Simulation summary

According to rev-vdW-DF2, the dissociation of adsorbed MoOCl3 into adsorbed MoOCl2 and Cl on B-precovered Mo(110) (23.2 B atoms per nm²) (simulation cell of 1.12 nm² in the surface plane) has a Mo-Cl distance in the transition state (breaking bond) of 2.53 Å, a magnitude of the transition state's imaginary frequency (rigid slab) of 46 cm-1, a net Bader charge on the adsorbate in the transition state of -1.45 e and a zero-point correction to the forward barrier of -0.02 eV.